DFT results

[r²SCAN] cubic Hf₃NZn₃ in #227, Ge_Zn (6-fold site), 1/12 substitution: a-axis lattice constant = 11.96 angstrom, average nearest-neighbor distance at the 6-coordinate dopant site = 2.641 angstrom, ΔV_atom/V_atom = 0.420 %
[r2SCAN+SOC] cubic BaIr₂ in #212, Si_Ir, 1/16 substitution (remark: doubtful: it includes the strain energy of another functional's geometry): energy of substitution = -0.9 eV
[HSE06] trigonal F₆FeLiRa (112̄0) surface in #149, t_film = 8.0 Å: calculated bandgap energy = 4.8 eV
[HSE06] tetragonal Al₂CuNiPt₂Ti₂ in #115, Ga_Ni, 1/4 substitution: density of states N(E) averaged over approximately EF ± 0.4 eV = 0.345 states/eV per atom
[HSE06] tetragonal C₂TaZr (100) surface in #129, t_film = 9.6 Å: electron work function = 3.5 eV
[GGA-PBEsol] Mg3CdTa2Pd18 in I4mm: formation energy from the elements = -0.5 eV per atom
[PET-MAD-S 1.6 (machine-learned potential)] monoclinic As₂BiSc₄ in #11, V_Bi⁰, relative to the pure elements, supercell of 28 atoms: defect formation enthalpy ΔHf = 3.4 eV
[optB86b-vdW] orthorhombic Cu₂S₂SeSn (110) surface in #36, t_film = 17.3 Å: electron affinity (EA) = 5.0 eV
[HSE12] orthorhombic Se₃TaTl (010) surface in #62, t_film = 3.6 Å: calculated bandgap energy = 2.0 eV
[MS1] AuAlS2 in R-3m, neutral Ar interstitial, 64-atom cell, from the pure elements (remark: doubtful: it includes the strain energy of another functional's geometry): defect formation enthalpy ΔHf = 3.0 eV
[SevenNet-0 (machine-learned potential)] tetragonal Al₂CuPd in #123, V_Pd⁰, relative to the pure elements, supercell of 32 atoms (remark: doubtful: it relaxed to a cell whose proportions differ from the given one's by over 8%): defect formation enthalpy ΔHf = 1.7 eV
[r2SCAN+D3(BJ)] monoclinic ordered Sn₀.₅Ge₀.₅S₀.₅Se₁.₅ in #8, free-standing 2D crystal, 1L (remark: doubtful): electron affinity (EA) = 5.5 eV